Computed values

Calculations on monoclinic OsSbS [P2<sub>1</sub>/c, No. 14] with Boltzmann equation in r²SCAN yield an off-diagonal fraction κ<sub>OD</sub>/κ<sub>L</sub> at 300 K (BTE, r2SCAN) of 0.0 % and an orientation-averaged phonon thermal conductivity at 300 K from r²SCAN Boltzmann transport calculations of 28.41 W m-1 K-1.